First-principles data

- α-aluminum(III) oxide, point defect Cr(Al), charge 0, spin 3/2, about C3 symmetry, nucleus: Al with 6 O at 1.85 to 1.98 Å, 3.53 Å from the atom with the most spin, mean of 3 alike: DD-PBE0 on HSE06 geometries (remark: the isotropic part lacks core polarization) ²⁷Al isotropic hyperfine coupling constant 2.05 MHz, axial hyperfine coupling constant b of ²⁷Al with A∥ = a + 2b 0.58 MHz
- w-aluminium nitride, point defect Cl(N), charge -1, spin 1/2, about Cs symmetry, nucleus: Al with 4 N at 1.87 to 1.90 Å, 5.22 Å from the atom with the most spin, mean of 2 alike: DFT-HSE06 (remark: the isotropic part lacks core polarization) ²⁷Al isotropic hyperfine coupling constant 11.1 MHz, axial hyperfine coupling constant b of ²⁷Al with A∥ = a + 2b 0.48 MHz